First-principles data

Formula & Symmetry & System & Theory & Result \\
\hline
Ta$_{3}$YO$_{9}$ & Pnma, orthorhombic & - & GGA-PBEsol & lowest zone-center optical phonon frequency (negative if imaginary) 42.51 cm-1; average electronic part of the relative permittivity 5.576; long-wavelength refractive index n$_{∞}$ averaged over polarisation directions 2.361 \\
ZrV3O6 & R-3 & - & MACE-MPA-0 (machine-learned potential) & lowest zone-center optical phonon frequency (negative if imaginary) 99.95 cm-1 \\
AuBe5-type Ni$_{5}$U & - & +3% biaxial strain in (001), no Poisson relaxation & GAM & lowest zone-center optical phonon frequency (negative if imaginary) 101.3 cm-1 \\
Al$_{4}$Au$_{3}$Ru & P4/mmm, tetragonal & - & MACE-MPA-0 (machine-learned potential) & lowest zone-center optical phonon frequency (negative if imaginary) -27.62 cm-1 \\
FeAc$_{2}$NaS$_{6}$ & Fm-3m, cubic & - & GGA-PBEsol & lowest zone-center optical phonon frequency (negative if imaginary) -110.8 cm-1 \\
TaNaO$_{2}$ & P6$_{3}$/mmc, hexagonal & - & SevenNet-0+D3(BJ) (machine-learned potential) & lowest zone-center optical phonon frequency (negative if imaginary) 62.25 cm-1 \\
CaP$_{2}$O$_{4}$ & I4/mmm, tetragonal & - & SevenNet-0 (machine-learned potential) & lowest zone-center optical phonon frequency (negative if imaginary) -563.3 cm-1 \\
InAsS3Se & P1 & - & PET-OMat-S (machine-learned potential) & lowest zone-center optical phonon frequency (negative if imaginary) 50.03 cm-1 \\